Computed values

| crystal | system | method | remark | ΔE_bulk of the parent crystal at the same strain vs. the strain-free m-phase (P21/c) [meV per cation] |
|---|---|---|---|---|
| free-standing (101) slab of polar orthorhombic (Pca21) Hf₀.₅Zr₀.₅O₂ with 8 cation layers | c is the polar axis, cation planes alternate between Hf and Zr, in-plane strain -3% (biaxial), nothing adsorbed | one-shot HSE06 on r²SCAN+rVV10 orbitals and geometries | not checked against measurements | 144.4 |